First-principles data

Al1 Ga2 N4 Sc1 (P-42m, #111), neutral Vac(Al), 32-atom cell / GGA-PBE / average outward breathing displacement of the defect's nearest neighbours: 0.330 Å / greatest distance moved by any host atom: 0.349 Å
Mg3 Se1 Te2 (I-4m2, #119), neutral Vac(Mg) (next to 2 Se and 2 Te), 30-atom cell / r²SCAN / average outward breathing displacement of the defect's nearest neighbours: -0.299 Å / greatest distance moved by any host atom: 0.811 Å
Hf1 O8 Si2 Ti1 (I-4m2, #119), neutral Ti(Si) (site 2 of 2), 36-atom cell / GGA-PBE / average outward breathing displacement of the defect's nearest neighbours: 0.136 Å / greatest distance moved by any host atom: 0.155 Å
rhombohedral CrCl3 (R-3), neutral Cr vacancy, 32-atom cell / rVV10 / average outward breathing displacement of the defect's nearest neighbours: 0.064 Å / greatest distance moved by any host atom: 0.181 Å
Mo1 N1 (P63/mmc, #194), neutral Vac(Mo) (site 2 of 2), 32-atom cell / GGA-PBEsol / average outward breathing displacement of the defect's nearest neighbours: 0.004 Å / greatest distance moved by any host atom: 0.090 Å
C1 Si7 (P-4m2, #115), neutral Vac(Si) (site 2 of 4), 32-atom cell / r²SCAN / average outward breathing displacement of the defect's nearest neighbours: -0.102 Å / greatest distance moved by any host atom: 0.102 Å
S1 Se1 Te2 W2 (P3m1, #156), neutral Vac(W) (next to 3 S and 3 Te), 24-atom cell / r2SCAN+rVV10 / average outward breathing displacement of the defect's nearest neighbours: 0.003 Å / greatest distance moved by any host atom: 0.345 Å
Mo1 Ta1 (Cmmm, #65), neutral Vac(Mo), 32-atom cell / GGA-PBEsol / average outward breathing displacement of the defect's nearest neighbours: -0.040 Å / greatest distance moved by any host atom: 0.062 Å